First-principles data

DFT (LDA) run on CdZn₂STeSe (space group I2₁2₁2₁) (remark: doubtful: it includes the strain energy of another functional's geometry) finished: formation energy = -0.41 eV per atom
DFT (LDA) run on Co₃Si₃Ge (space group Cm) (remark: doubtful: it includes the strain energy of another functional's geometry) finished: formation energy = -0.32 eV per atom
PET-OMAD-S+D3(BJ) (machine-learned potential) run on ordered Hf₀.₅Ti₀.₅PtSe₄ (space group C2), 2D slab, 1-layer slab finished: formation energy = -0.57 eV per atom
DFT (r2SCAN) run on Pt3Au2Cu4 (space group C2/m), (100) surface, 12.0 Å film (remark: doubtful) finished: density of states within about 0.2 eV of the Fermi level = 0.445 states/eV per atom
PET-OMAD-S+D3(BJ) (machine-learned potential) run on ScAsS₄ (space group P1̄) finished: bulk modulus = 31 GPa
DFT (PBEsol) run on BaCo₂F₆(112̄0) surface (space group P3̄1m), 5.3-Å-thick slab finished: magnetic moment = 0.67 μB per atom
DFT (r2SCAN) run on ordered Zr₀.₅Ti₀.₅MoSi₂ (space group Pmm2), neutral O interstitial (Oᵢ), calculated in a cell of 32 atoms finished: largest shift of a host atom = 0.483 Å
DFT (r2SCAN) run on WO₂(1 1 0) surface (space group Fm3̄m), 5.2-Å-thick slab finished: work function = 4.16 eV; vs observed: WO2 (P21/c): work function 4.95 eV
MACE-MPA-0 (machine-learned potential) run on ordered Hf₀.₅Ti₀.₅NbO₄ (space group Imm2) finished: volume = 12.1 Å³ per atom
DFT (r2SCAN) run on ZrAu2Ga, (110) film, about 9 Å thick finished: work function = 4.68 eV
PBEsol+SOC run on M-YTaO₄, Mn atom occupying a Ta lattice site (Mn_Ta), sublattice concentration 1/4 finished: net spin moment of the cell = 1.999 μB, largest spin moment on one atom = 1.651 μB, largest orbital moment on one atom, in size = 0.027 μB
vdW-DF-cx run on ordered FeIr₂Ga₀.₅Al₀.₅ (space group P4/mmm), Ag atom occupying an Ir lattice site (Ag_Ir), sublattice concentration 1/16 finished: density of states within about 0.4 eV of the Fermi level = 0.759 states/eV per atom, spin polarisation near the Fermi level = -63.34 %, net spin moment of the cell = 32.51 μB, largest spin moment on one atom = 3.049 μB
WC run on Sc₆FeZn₅ (space group C2/m), Lu atom occupying a Sc lattice site (Lu_Sc) (next to 1 Fe, 6 Sc and 7 Zn), sublattice concentration 1/12 finished: density of states within about 0.4 eV of the Fermi level = 0.716 states/eV per atom
r2SCAN+D3(BJ)-ATM run on ordered Hf₀.₅Ti₁.₅SiC₃ (space group P3m1), neutral C vacancy (V_C) (site 4 of 6), calculated in a cell of 48 atoms (remark: doubtful) finished: net spin moment of the cell = 0.377 μB, largest spin moment on one atom = 0.116 μB
DFT (r2SCAN) run on FePt₂Ni (space group P4/mmm), In atom occupying a Ni lattice site (In_Ni), sublattice concentration 1/8 finished: substitution energy = 0.06 eV
rVV10 run on ordered WSe₁.₅Te₀.₅ (space group P2/m), 2D slab, thickness of 2 layers finished: calculated band gap = 1.02 eV